Simulation summary

Compound  Space group  System  Functional  Remark  Result
near-interfacial V_O in an amorphous HfO2/Al2O3 bilayer, both layers amorphous  -  0.5 Å into the amorphous HfO2 from interface 2, at a site bonded to 1 Al + 3 Hf  TASK  one site in one model; shallow levels aren't counted; a lower structure may be missing  stable charge with the Fermi level at the VBM of amorphous HfO2 2 e; stable charge with the Fermi level at the CBM of amorphous HfO2 -2 e
bare W(110) surface  -  C atom (in C4H10Ga; bonded to 2 H, C and Ga) of reacted GaEt3 (split into C4H10Ga (on W) and C2H5 (on W)), coverage 0.88 per nm²  PBEsol ΔSCF on r²SCAN+rVV10 geometries  not checked against measurements; other products may be lower  core-level C 1s binding-energy shift (relative to C bonded to 2 H, C and Ga in gaseous GaEt3, after adding the adsorbate-free surface's work function) -0.94 eV
β-Ga2O3  -  point defect Li_i, charge +1, atom: O with 1 Li at 1.75 Å and 3 Ga at 1.89 to 1.99 Å, 1.8 Å from the defect  HSE06 ΔSCF on r²SCAN geometries  such values missed their lab check  core-level O 1s binding-energy shift (relative to the same site in the perfect crystal) 0.67 eV; core-level O 1s binding-energy shift (relative to the mean over O's sites in the perfect crystal) 0.44 eV
isolated neutral S–Kr atom pair  -  lowest electronic state found, classical scattering by the repulsive part of the potential, by centre-of-mass energy  scalar-relativistic LDA  not checked against measurements  momentum-transfer cross section (at 100 eV) 3.92 Å²; momentum-transfer cross section (at 300 eV) 2.30 Å²; momentum-transfer cross section (at 1000 eV) 1.10 Å²; momentum-transfer cross section (at 3000 eV) 0.522 Å²
amorphous In-Ga oxide (In:Ga = 1:5)  -  Ga atom (bonded to 4 O; 3.29 Å from the defect) at interstitial H (charge -1; as H on metal; nearest metals Ga at 1.6 Å, Ga at 2.6 Å, Ga at 3.1 Å, Ga at 3.2 Å and Ga at 3.3 Å)  LAK on r²SCAN geometries  such values missed their lab check; a learned potential made the glass; usually not the lowest form at this charge  quadrupole coupling C_Q of ⁷¹Ga -18.2 MHz
AlNi  Pm-3m, cubic  Cu substituting for Al at the (112) antiphase boundary, with a shift of 1/2[11-1]  DFT (r2SCAN)  not checked against measurements  segregation energy (on the site nearest the fault plane, negative if bound) -0.431 eV
gaseous B(AsH3)  -  name: (arsine)boron  binary-encounter-Bethe (BEB) theory on Hartree-Fock orbitals with an ωB97M-V threshold  not checked against measurements  total electron-impact ionization cross section at 8 eV 0.303 Å²; total electron-impact ionization cross section at 10 eV 0.926 Å²; total electron-impact ionization cross section at 12 eV 1.70 Å²; total electron-impact ionization cross section at 15 eV 2.70 Å²; total electron-impact ionization cross section at 20 eV 4.63 Å²; total electron-impact ionization cross section at 30 eV 6.84 Å²
amorphous In-Ga-Zn-O (In:Ga:Zn = 2:2:1)  -  Ga atom (bonded to 5 O; 2.55 Å from the defect) at interstitial H (charge +1; as a hydroxyl; nearest metals Ga at 2.3 Å, Ga at 2.5 Å, Ga at 2.5 Å, In at 2.6 Å and Zn at 3.0 Å)  HSE06 on r²SCAN geometries  such values missed their lab check; a learned potential made the glass; the sign means little, as η is near 1  quadrupole coupling C_Q of ⁷¹Ga 9.2 MHz
Zn12Lu  I4/mmm, tetragonal  r2SCAN structure  PBEsol + Boltzmann transport with a constant relaxation time  the same calculation in r2SCAN missed its lab check on Hall coefficients for a constant mean free path; the mean Hall coefficient's sign depends on the scattering that is assumed  ordinary weak-field Hall coefficient at 295 K (negative if electron-like) (field along a) -2.03 ×10⁻¹⁰ m³/C; ordinary weak-field Hall coefficient at 295 K (negative if electron-like) (field along c) 1.16 ×10⁻¹⁰ m³/C; ordinary weak-field Hall coefficient at 295 K (negative if electron-like) (averaged over directions) -0.968 ×10⁻¹⁰ m³/C
Si  P6_3/mmc, hexagonal  Te_Si at the (0001) I3 (T2) stacking fault, charge 0  r²SCAN (VASP)  -  Bader charge of Te (on the site nearest the fault plane) -0.5 e; shortest Te-Si distance (on the site nearest the fault plane) 2.650 Å; displacement of Te off its site (on the site nearest the fault plane) 0.02 Å; Bader charge of Te (far from the fault) -0.5 e; shortest Te-Si distance (far from the fault) 2.640 Å; displacement of Te off its site (far from the fault) 0.05 Å
one Pb atom on a free-standing octahedral (1T) ZrS2 monolayer missing one S atom from the upper face and a nearest S atom from the lower face  -  where it lands, in a periodic sheet of 46 atoms  r²SCAN+rVV10  the spin state depends on the k-mesh  highest filled level relative to the vacuum (on the atom's side) -4.94 eV; lowest empty level relative to the vacuum (on the atom's side) -4.82 eV
amorphous SiO2 on amorphous InGaZnO4 (model 2)  -  In atom (bonded to 5 O at 2.09 to 2.29 Å; 3.7 Å from the defect's centre; 0.4 Å into the amorphous InGaZnO4 from the interface) at an O vacancy with added H (charge +1; 2.8 Å into the amorphous SiO2 from the interface) in a stack  HSE06 ΔSCF  atoms' shifts narrowly missed their lab check; one small model of the interface; atoms move off their sites  core-level In 3d binding-energy shift (relative to the mean line inside the amorphous InGaZnO4 without the defect) 1.03 eV
rock-salt MgO supercell with 1 of its 16 Mg atoms replaced by Be  -  (001) film at +2% biaxial strain, space group Cm, pseudocubic axes a ≤ b  r²SCAN+rVV10  not checked against measurements  lattice constant a 4.258 Å; lattice constant b 4.258 Å; lattice constant c 4.126 Å; volume per formula unit 18.70 Å³; largest deviation of a cell angle from 90° 0.2 degrees
m-HfO2 (100) slab in vacuum (P21/c, 6 cation layers)  -  at -3% biaxial strain, bare  HSE06 on r²SCAN+rVV10 geometries  not checked against measurements; the k-mesh can miss a band edge  electron affinity (from the bulk band edge, mean of both faces) 2.56 eV
MoC  P-6m2  Cu migration by the vacancy mechanism, on C's site, paired with a vacancy of C  DFT (r2SCAN)  this method missed its lab check  activation energy of diffusion at a fixed vacancy concentration 1.69 eV
clean c-TaN(100) substrate, distorted, after COS adsorption  -  coverage 0.65 per nm², intact  rev-vdW-DF2  the same calculation in r2SCAN+rVV10 missed its lab check; the thin slab distorts; the surface is metastable, as it has a lower form; a bond of the surface opens  adsorption energy (negative if bound) -2.32 eV
fluorinated silica glass (SiOF) at 7 at.% F (simulated as Si36F8O68)  -  reaction Si-O + HCl → Si-Cl + H-O of one molecule with one Si-O bond, at one 1.6 Å bond picked as typical, with the attacked Si bonded to 3 O and 1 F, and the leaving O to 2 Si at an angle of 136° to the bond  r²SCAN+rVV10  this method missed its lab check on reaction energies; the glass is a bond-switching model  free energy of reaction (each gas at 1 bar, 25 °C) 1.24 eV; free energy of reaction (each gas at 1 bar, 400 °C) 1.80 eV; free energy of reaction (each gas at 1 bar, 900 °C) 2.52 eV
NiAs-type IrSn  P63/mmc  r2SCAN structure  r²SCAN + Boltzmann transport with a constant relaxation time  this method missed its lab check on Hall coefficients for a constant mean free path; a component's sign depends on the scattering that is assumed  ordinary weak-field Hall coefficient at 295 K (negative if electron-like) (field along a) -0.626 ×10⁻¹⁰ m³/C; ordinary weak-field Hall coefficient at 295 K (negative if electron-like) (field along c) -0.630 ×10⁻¹⁰ m³/C; ordinary weak-field Hall coefficient at 295 K (negative if electron-like) (averaged over directions) -0.627 ×10⁻¹⁰ m³/C
isolated Ir adatom at an Ru-alloyed A-type step edge on Ir(111) (Ru in alternate edge sites)  -  -  transition-state theory on r²SCAN+rVV10 with PBEsol's prefactor  this method missed its lab check on barriers; the slab's magnetism may be an artefact; the added element's arrangement is assumed  rate per path of hopping on the terrace (25 °C) 360000 s⁻¹; rate per path of hopping on the terrace (100 °C) 8.9e+06 s⁻¹; rate per path of hopping on the terrace (250 °C) 3.4e+08 s⁻¹; rate per path of hopping on the terrace (400 °C) 2.6e+09 s⁻¹
gaseous SnMeF2  -  name: difluoro(methyl)tin  binary-encounter-Bethe (BEB) theory on Hartree-Fock orbitals with an ωB97M-V threshold  not checked against measurements  electron-impact ionization rate coefficient (Maxwellian electrons, kT = 2 eV) 1.3e-16 m³/s; electron-impact ionization rate coefficient (Maxwellian electrons, kT = 3 eV) 1e-15 m³/s; electron-impact ionization rate coefficient (Maxwellian electrons, kT = 5 eV) 7.4e-15 m³/s; electron-impact ionization rate coefficient (Maxwellian electrons, kT = 10 eV) 4.4e-14 m³/s
vacancy-compensated Ca-doped HfO2 (monoclinic, P21/c) with 3.12% Ca on cation sites and 1.56% vacancies on O sites  -  clamped to the polar phase's (001) plane at -2% biaxial strain, in its own lowest orientation, one quasi-random Hf31CaO63 cell  r²SCAN+rVV10  -  mean Bader charge of Ca 1.56 e; mean Bader charge of Hf 2.71 e; mean Bader charge of O -1.36 e
ordered Hf0.5Zr0.5O2  Pc, monoclinic  point defect La_Zr, polar orthorhombic phase, Hf and Zr in alternate (001) planes, charge +2, spin 3/2, about C1 symmetry, nucleus: Hf with 7 O at 2.02 to 2.32 Å, 5.11 Å from the atom with the most spin  r²SCAN on HSE06 geometries  a lower, rearranged state exists; the ground state is unsure; the defect's images may have set the spin's place; the isotropic part lacks core polarization  isotropic ¹⁷⁷Hf hyperfine coupling a -7.21 MHz; axial ¹⁷⁷Hf hyperfine coupling b (A∥ = a + 2b) -0.32 MHz
gas-phase abstraction pathway from MoOF4 + CH3 to MoOF3 + CH3F  -  -  transition-state theory with Eckart tunneling on PBE0-D3(BJ)//ωB97X-D3(BJ)  not checked against measurements  log10 of the rate constant in cm³ molecule⁻¹ s⁻¹ (100 °C, high-pressure limit) -16.0; log10 of the rate constant in cm³ molecule⁻¹ s⁻¹ (200 °C, high-pressure limit) -15.2; log10 of the rate constant in cm³ molecule⁻¹ s⁻¹ (300 °C, high-pressure limit) -14.6; log10 of the rate constant in cm³ molecule⁻¹ s⁻¹ (400 °C, high-pressure limit) -14.2
asymmetric 48.2° grain boundary (5 -7 1)/(-1 -1 1) (Σ15) in L12 Al3Sc  -  -  DFT (r2SCAN)  -  excess volume per area 0.37 Å; shortest Al-Al distance 2.54 Å; shortest Al-Sc distance 2.68 Å; shortest Sc-Sc distance 3.16 Å
near-interfacial V_O in an amorphous Al2O3/In3GaZn2O8 bilayer, both layers amorphous  -  3.2 Å into the amorphous Al2O3 from interface 2, at a site bonded to 3 Al  hybrid DFT (HSE06)  one site in one model; one charge is only metastable; a nearby site is lower; a lower state of another sort isn't counted; not converged with the cell's size; a lower structure may be missing; this method missed its lab check; includes rebonding  mass-weighted displacement ΔQ between the charge states (+2/0) 24.5 amu^½ Å
ZnGaInO4  P2/m, monoclinic  Vac_In–Si_Ga complex, Ga and Zn ordered in rows, charge -1, spin 1/2, on the In site with 6 O at a mean 2.19 Å, about C1 symmetry, nucleus: In with 6 O at 2.09 to 2.25 Å, 2.24 Å from the atom with the most spin  r²SCAN on HSE06 geometries  the isotropic part lacks core polarization  isotropic ¹¹⁵In hyperfine coupling a -74.7 MHz; axial ¹¹⁵In hyperfine coupling b (A∥ = a + 2b) -2.37 MHz
pristine Cu(111)  -  reaction [C2H3O2]* + MoCl5 → Cl* + [C2H3O2]MoCl4* at a full inhibitor layer of acetic acid (bound by AcOH → C2H3O2* + ½ H2; 6.7 per nm²), less one molecule per cell,, 1.48 nm² cell  r²SCAN+rVV10  not checked against measurements; from a constrained structure, not a true saddle; the top may be a constrained point on the way into the layer  transition-state energy (relative to the separated reactants) -1.36 eV
otherwise clean, siloxane-terminated (0001) surface of α-quartz SiO2 at an adsorbed HCl coverage of 0.7 nm⁻²  -  reaction HCl(g) → HCl(surface, split or whole), 1.44 nm² cell  RPBE//r²SCAN+rVV10  not checked against measurements; a rebuilt layer, which a real surface needn't reach  mean reaction energy (from zero up to this coverage) -0.68 eV
Ir7Sc4Ge6  Im-3m, cubic  r2SCAN structure  HSE06 + Boltzmann transport with a constant mean free path  not checked against measurements  transverse orbital magnetoresistance Δρ/ρ (averaged over three axes, with field times mean free path at 100 T nm) 0.39 %; transverse orbital magnetoresistance Δρ/ρ (averaged over three axes, with field times mean free path at 1000 T nm) 20 %; longitudinal orbital magnetoresistance Δρ/ρ (averaged over three axes, with field times mean free path at 100 T nm) 0.32 %; longitudinal orbital magnetoresistance Δρ/ρ (averaged over three axes, with field times mean free path at 1000 T nm) 12 %
wurtzite-type AlN with calcium substituted on 8.33% and hafnium on 8.33% of the cation sites  -  (0001) film at 0% biaxial strain, one quasi-random Al40Ca4Hf4N48 cell, single domain  DFT (r2SCAN)  the same calculation in r2SCAN+rVV10 missed its lab check  piezoelectric constant d33,f of a clamped film (along its normal) 5.77 pm/V
amorphous oxide of In and Zn in the atomic ratio 5:1  -  In atom (neighbours O at 2.06, 2.09, 2.13, 2.16 and 2.35 Å; nearest metal In at 3.24 Å; 2.16 Å from the defect) at an O vacancy (charge +1; the missing O was bonded to 3 In; nearest metals In at 1.8 Å, In at 2.0 Å, In at 2.2 Å, In at 3.6 Å and In at 3.6 Å)  LAK on r²SCAN geometries  not checked against measurements; a learned potential made the glass; the isotropic part lacks core polarization; this form is never the stable one in HSE06  isotropic ¹¹⁵In hyperfine coupling -78.1 MHz; principal ¹¹⁵In hyperfine value (smallest in size) -47.0 MHz; principal ¹¹⁵In hyperfine value (middle in size) -91.4 MHz; principal ¹¹⁵In hyperfine value (largest in size) -95.8 MHz
Si at the Ru(0001)/O-terminated α-quartz SiO2(0001) coincidence interface  -  one solute atom per 0.82 nm², matched at 13:4 surface cells, rotated by 13.9°, SiO2 strained by -0.9% and -0.9%  DFT (r2SCAN)  not checked against measurements; an idealized interface, with no sites tried inside the SiO2; a lower, rearranged form isn't counted; the fracture surfaces are metastable; the bare oxygen-rich face may have a lower form  free-surface segregation energy from a substitutional site in bulk Ru (negative if bound) (solute on the Ru fracture surface) -1.16 eV